DFT results

## BaCuAl in P4/nmm, #129
r2SCAN+rVV10 results
states at the Fermi level per eV per atom of its element (Ba 5d): 0.80
states at the Fermi level per eV per atom of its element (Cu 3d): 0.092
states at the Fermi level per eV per atom of its element (Al 3p): 0.47

## Ca4ScAg5 in P4/mmm
r2SCAN results
nearest neighbours (Sc–Ag): 2.95 Å
nearest neighbours (Ca–Ag): 3.16 Å

## CaInGa in C2/m, #12
r2SCAN results
interband ε2 (3 eV): 16
interband ε2 (5 eV): 4.9

## Ni2AlP in P21/c
r2SCAN results
permittivity at 633 nm (ε1): 1.7
permittivity at 633 nm (ε2): 21

## LaCuPb in P6_3/mmc, #194
r2SCAN results
electrons per atom (filled shells, La 5d): 2.0
band centre from the Fermi level (filled shells, La 5d): -2.23 eV
electrons per atom (filled shells, La 4f): 0.2
band centre from the Fermi level (filled shells, La 4f): -1.50 eV
electrons per atom (filled shells, Cu 3d): 9.7
band centre from the Fermi level (filled shells, Cu 3d): -3.04 eV

## In8GaBi6 in R-3
r2SCAN+rVV10 results
electrons per atom (filled shells, In 5s): 1.4
band centre from the Fermi level (filled shells, In 5s): -4.71 eV
electrons per atom (filled shells, In 5p): 1.6
electrons per atom (filled shells, Ga 4s): 1.6
band centre from the Fermi level (filled shells, Ga 4s): -5.12 eV
electrons per atom (filled shells, Ga 4p): 1.6

## LiCdScCl6 in P-31c, #163
r2SCAN results
distance to the next valence band: 0.00 eV

## Tl2GeBrCl3 in I4mm
r2SCAN+rVV10 results
calculated least direct gap with spin-orbit coupling: 1.42 eV

## Y2Cu7Al3 in P2/m, #10
r2SCAN results
electrons per atom (filled shells, Y 4d): 2.3
band centre from the Fermi level (filled shells, Y 4d): -2.36 eV
electrons per atom (filled shells, Cu 3d): 9.7
band centre from the Fermi level (filled shells, Cu 3d): -3.35 eV
electrons per atom (filled shells, Al 3p): 2.7
band centre from the Fermi level (filled shells, Al 3p): -3.20 eV

## La3YMn4Si4 in P4mm, #99
r2SCAN results
nearest neighbours (Mn–Si): 2.54 Å
nearest neighbours (Y–Si): 3.06 Å
nearest neighbours (La–Si): 3.11 Å

## YAl in Cmcm, #63
r2SCAN results
width of hyperbolic range: 0.00 eV
mean interband ε2 from 800 to 2500 nm: 38

## CuSn2 in Pnma
r2SCAN results
unscreened plasma energy of free electrons: 6.63 eV
least unscreened plasma energy over polarisations: 6.15 eV
lowest plasmon: 13.65 eV
plasmonic quality −ε1/ε2 at 633 nm: 1.1
sunlight absorbed by an opaque piece: 19 %
daylight through a 10 nm film: 13 %